Ta–Ti–O glass (23.5 at.% Ta, 5.9 at.% Ti and 70.6 at.% O) by r²SCAN (remark: a learned potential made the glass) → static k value 18.3